DFT results

With harmonic transition-state theory on r2SCAN+rVV10//rev-vdW-DF2, we obtain for the surface reaction Al(Me-amd)Cl₂(ads) → Al(Me-amd)Cl(ads) + Cl(ads) on NiAl(110) with Al/Ni termination (Me-amd: N,N'-dimethylacetamidinate) (remark: the same calculation in rev-vdW-DF2 missed its lab check on barriers; the saddle has no imaginary mode on a rigid slab; close to its periodic image, so may depend on the cell's size; DFT didn't follow the whole path) a log10 of the forward rate constant in s⁻¹ (200 °C) of 11.6, a log10 of the forward rate constant in s⁻¹ (300 °C) of 11.9, a log10 of the forward rate constant in s⁻¹ (400 °C) of 12.2, a log10 of the backward rate constant in s⁻¹ (300 °C, per site at unit coverages) of 12.2 and a log10 of the reaction probability per collision from the gas (300 °C) of 0.0.
With B2GP-PLYP-D3(BJ)//ωB97X-D3(BJ), we obtain for the gas-phase dissociative electron attachment e⁻ + nPrOH → C2H5⁻ + CH2OH (parent molecule: 1-propanol) (remark: not checked against measurements) a thermochemical threshold energy at 0 K of 3.86 eV.
Calculations on the ligand-exchange pathway from SiHCl₃ + SiH₃N(CH₃)₂ to SiHCl₂N(CH₃)₂ + SiH₃Cl in the gas phase with ωB97X-D3(BJ) yield a Si-Cl distance (reacting bond in the first reactant) of 2.03 Å, a Si-Cl Mayer bond order (reacting bond in the first reactant) of 1.22, a Hirshfeld charge on the Si in the first reactant of 0.35 e, a Si-N distance (reacting bond in the second reactant) of 1.72 Å, a Si-N Mayer bond order (reacting bond in the second reactant) of 1.11 and a Hirshfeld charge on the Si in the second reactant of 0.34 e.
Calculations on a C atom (bonded to H, O and 2 C) of intact adsorbed iPrOH on Ru(0001)-p(2×2)-O (θ = 1/4, hcp sites) (surface concentration Γ = 0.99 nm⁻²) with PBEsol ΔSCF on r2SCAN+rVV10 geometries (remark: not checked against measurements) yield a core-level C 1s binding-energy shift (relative to C bonded to H, O and 2 C in gaseous iPrOH, after adding the adsorbate-free surface's work function) of -0.62 eV.
Calculations on AlCl3 adsorbed on α-cristobalite SiO2(101) with 4.9 F per nm² (coverage 0.61 per nm², intact) with CCSD(T)-corrected RPA+rSE//r2SCAN+rVV10 (remark: not checked against measurements; counts from the monomer, though the vapour can be largely dimers) yield an adsorption energy (negative if bound) of -0.64 eV.
With HSE06 (relaxed in HSE06), we obtain for interstitial O in amorphous InGaZnO4 (at a site where it rests at charge 0 as a peroxide ion, with O bonded to Ga at 1.91 Å, In at 2.13 Å, and O bonded to In at 2.19 Å, In at 2.33 Å) (remark: a learned potential made the glass; not checked against measurements, and a related check on crystals missed; one site in one model) a transition level below conduction band (0/-1) of 0.70 eV and a transition level above valence band (0/-1) of 1.93 eV.
With optB88-vdW on rev-vdW-DF2 geometries, we obtain for an ordered monolayer of the amine C10H6F17N (R-NH2 → RNH2*, R = 1H,1H,2H,2H-perfluorodecyl) on clean monoclinic HfO₂(001) (surface density 3.79 molecules per nm², 1 in each cell) (remark: this kind of calculation missed its lab check; such changes were mostly too negative) a change in work function on coating (the step in the vacuum level, with no band bending) of -1.54 eV.
With rev-vdW-DF2, we obtain for an adlayer of dmap on Ni/Si-terminated NiSi(111) (1.16 nm² cell, dmap: 1-dimethylamino-2-propoxide) (remark: may be far too high, as forms that rebuild the surface were set aside) a work function (5.2 per nm²) of 2.32 eV and a mean Bader charge per adsorbate (5.2 per nm²) of -0.79 e.
Calculations on a 5-layer stack of BN in Ab Ca Ab Ba Ab stacking (sites lettered from the bottom, anions in capitals) with rev-vdW-DF2 (remark: not checked against measurements) yield a lattice constant (fixed at the lone layer's) of 2.509 Å, an interlayer binding energy (per interface) of 21.24 meV/Å², an electrostatic potential step (vacuum above minus below) of 5.0 mV and an out-of-plane 2D polarization (positive upward) of 0.044 pC/m.
With a collision-limit estimate on ωB97M(2)//PBE0-D3(BJ), we obtain for the gas-phase reaction [Y(OtBu)3]2 → 2 Y(OtBu)3 (remark: not checked against measurements) a log10 of an upper bound on the high-pressure rate constant in s⁻¹ (200 °C) of -9.5, a log10 of an upper bound on the high-pressure rate constant in s⁻¹ (300 °C) of -3.6 and a log10 of an upper bound on the high-pressure rate constant in s⁻¹ (400 °C) of 0.4.
Calculations on an O atom (bonded to 4 In at 2.07 to 2.33 Å) in amorphous oxide with a metal composition of In:Ga:Zn = 10:1:1 (no defects, quench #1) with LAK on r2SCAN geometries (remark: such values missed their lab check; a learned potential made the glass) yield a quadrupole coupling C_Q of ¹⁷O of -2.21 MHz.
Calculations on the gas-phase reaction Pt(MeCp)(CH3)3 → Pt(CH3)2 + cyclo[C(CH3)CHCH(CH3)CHCH] with RPBE//PBE0-D3(BJ) (remark: the same calculation in ωB97M-V missed its lab check on main-group barriers) yield an activation enthalpy at 298 K (one step) of 175.0 kJ/mol.